{"formula": "Cd2Al3CrS8", "sg": "R-3m", "xc": "r2SCAN+rVV10", "volume [Å³ per atom]": 19.3}
{"formula": "chalcopyrite MgSiN2", "sg": "I-42d", "case": "(110) surface, 8.2 Å film", "xc": "r2SCAN", "ionization potential [eV]": 5.52}
{"formula": "Mg1 S3 Zn2", "sg": "Cm", "xc": "HSE06@PBE", "calculated band gap [eV]": 3.76}
{"formula": "ordered Mg0.4Cd0.4Hg0.2S(11-20) surface", "sg": "R3m", "case": "film 8.2 angstroms in thickness", "xc": "PBEsol", "ionization potential [eV]": 6.01}